ωB97M-V//ωB97X-D3(BJ) predicts that loss of Cl⁺ from gas-phase GaCl(AsH3)⁺ leaving neutral Ga(AsH3) (remark: not checked against measurements) has a 0 K dissociation energy of 9.30 eV.
PBEsol with a finer k-mesh on r2SCAN+rVV10 geometries predicts that a hexagonal wurtzite Al0.67Sc0.33N(0001) slab between the Ti-terminated (111) surfaces of two TiN electrodes shorted together (8 cation planes thick, ordered alloy with zigzag chains of the rarer cation, rock-salt TiN strained to fit the film, abrupt single-domain model, with 1/3 N removed for each outermost cation at its top interface, polarized toward the top interface) (remark: the same calculation in HSE06 missed its lab check; the electrode is strained by up to 5.6%) has an electron Schottky barrier height with polarization pointing away from the interface of 0.45 eV, an n-type Schottky barrier with polarisation pointing towards the interface of 0.40 eV, a hole Schottky barrier height with polarization pointing away from the interface of 2.35 eV and a hole barrier Φ_h at the interface with positive bound polarization charge of 2.39 eV.
RPBE//rev-vdW-DF2 gives BH2OC(CH3)(CHC(CH3)(O)) adsorbed on Cu(111) (remark: the same calculation in rev-vdW-DF2 missed its lab check) a surface binding energy of the adsorbate, E_b (negative if bound) of 1.24 eV and a ΔE_f [BH3(g)/H2O(g)/CH4(g)/H2(g) reference] of 5.88 eV.
r2SCAN+rVV10 predicts that pyrrole adsorbed on fluorinated α-Al2O3(0001), with 15.3 bridging F per nm² (molecular adsorption, coverage 0.73 nm⁻²) has a closest nonbonded contact between adsorbate C and surface Al of 3.69 Å.
r2SCAN+rVV10 predicts that the etch step (*Si)2(*SiCl)SiCl + H2O(g) + H2O(g) → (*Si)2(*SiCl)Si(OH) + HCl(g) + H2O(g) (H2O replacing Cl, with a second H2O as the proton's relay) on Cl/Si(100)-(2×1) with Cl-Si-Si-Cl dimers (computational cell spanning 1.18 nm² in the surface plane) (remark: its k-points omit Γ, so the gap may be too wide) has a vacuum-aligned HOMO level of the starting slab of -6.21 eV, a lowest unoccupied level of the slab relative to the vacuum level before reaction of -4.71 eV, a position of the slab's highest occupied electronic level after the step and loss of any gaseous product (vacuum level set to zero) of -6.08 eV and a slab LUMO energy vs. vacuum after reaction, with any gas-phase product removed of -4.58 eV.
scalar-relativistic ωB97M-V gives a single gas-phase pair of neutral Zn and Y atoms (ΔE = E_pair − ΣE_atom, lowest electronic state identified) (remark: not checked against measurements) a pair interaction energy at an interatomic distance of 0.25 Å of 11823.0 eV, a pair interaction energy at an interatomic distance of 0.3 Å of 7594.8 eV, a pair interaction energy at an interatomic distance of 0.35 Å of 5089.6 eV, a pair interaction energy at an interatomic distance of 0.4 Å of 3554.5 eV, a pair interaction energy at an interatomic distance of 0.45 Å of 2532.2 eV and a pair interaction energy at an interatomic distance of 0.5 Å of 1852.6 eV.
r2SCAN+rVV10 gives a free-standing (100) film of 7 cation layers cut from antipolar orthorhombic (Pbca) HfO2 (indexed on a 10.0 × 5.2 × 5.0 Å cell, bare) (remark: not checked against measurements) a layer-averaged bond length for cation layer 7 (layer 1 at the face with the higher vacuum level) of 2.056 Å.
HSE06-D3(BJ)//r2SCAN+rVV10 predicts that the reaction C (adatom) + Ge (top layer) → C (top layer) + Ge (adatom) (an adatom's exchange into the top layer) on clean Si(001)-2×1, with its top layer of Ge (2.36 nm² cell) (remark: not checked against measurements) has an energy barrier of 0.76 eV and a reverse barrier height E_b,rev of 2.14 eV.
DD-r2SCAN gives a P_O center in cubic indium oxide (μ_tot(q = +4) = 1 μB, μ_tot(q = +3) = 0 μB) (remark: it has rearranged away from the named sites; one charge is never the lowest (negative U)) a charge-state transition level (+4/+3) referenced to the VBM of 1.91 eV and a charge-state transition level (+4/+3) under the CBM of 1.61 eV.
LC-ωPBE gives an As_2O≡Ga• centre near the interface of Al2O3 on Ga-terminated GaAs(001) (0.5 Å into the GaAs from interface 2, the lower cation-terminated (001) face of GaAs against Al2O3, total charge 0, reaction: Ga• + NH3 → Ga-NH2 + H) (remark: one path at one site in one model; the released atom ends up bonded, not free; not checked against measurements) a TS energy referenced to the separated reactants, neutral dangling bond and gas-phase NH3 of 1.03 eV and an energy change from the isolated neutral dangling bond and gaseous NH3 to the final state of 0.38 eV.
r²SCAN predicts that H_O in low-density a-InGaZnO4 (5.24 g/cm³) (E_F at the conduction band edge, referenced to half the total energies of O2 and H2) (remark: a learned potential made the glass; not checked against measurements) has a site-to-site standard deviation of the formation energy in charge state +1 of 0.33 eV.
HSE06 predicts that a P_O center in magnesium oxide (MgO) (μ_tot(q = +5) = 0 μB, μ_tot(q = +4) = 1 μB) (remark: it has rearranged away from the named sites; one charge is never the lowest (negative U); an unsure charge correction; the carrier changes its orbital on the way; one vibration describes it poorly; from an extrapolated curve; such barriers missed their lab check, and real ones can be far lower) has a classical electron trapping barrier from configuration-coordinate potential energy curves, defect charge +5 before capture of 1.88 eV.